First-principles data

According to DFT (r2SCAN), the Pt2ThGe2 (0 0 1) surface (No. 129) (Pt termination above 2 Ge) has an electron work function of 4.89 eV.
At the r²SCAN+rVV10 level, InScTe2 (No. 160) shows an electronic density of states N(EF) with SO coupling of 0.09 per eV per atom.
At the r²SCAN with HSE06 band edges level, a Li_Zn center in ZnMg2SeS2 (No. 36) (remark: further charges may be stable) shows a zero-phonon energy for electron capture at a centre of charge 0 of 2.68 eV, a Franck–Condon relaxation energy on electron trapping by the 0 charge state of 0.73 eV, an avg. phonon energy (e⁻ capture at q = 0) of 29 meV, a lower bound on the HR factor for electron capture at charge 0 of 24.9, a classical activation energy for non-radiative electron capture by a centre of charge 0 of 1.31 eV and a photoluminescence peak energy for radiative recombination of a conduction-band electron with the defect in charge state 0 of 1.95 eV.
At the DFT (r2SCAN) level, the C15 Cr2Hf (1 0 0) surface (a half layer of Cr termination above Hf) shows a surface energy of 2.32 J/m2.
According to hybrid DFT (HSE06), a chemically disordered alloy of PdSe0.75S0.25 (No. 84) has a theoretical direct band gap of 0.80 eV.
At the DFT (r2SCAN) level, the Ta4ScC4 (1 0 1) surface (No. 87) (Ta termination above C and Ta) shows an isotropic surface stress f (tensile positive) of 0.3 N/m.
At the r²SCAN+rVV10 level, the EuCl2 (0 0 1) surface (No. 62) (Cl termination above Eu, Cl and Cl) shows an isotropic surface stress f (tensile positive) of 0.0 N/m.
At the DFT (r2SCAN) level, the Ga3Ru2La2 (0 1 1) surface (No. 2) (LaGa termination above Ru) shows a Δz of surface La (positive away from the slab center) of -0.06 Å and a Δz of surface Ga (positive away from the slab center) of 0.02 Å.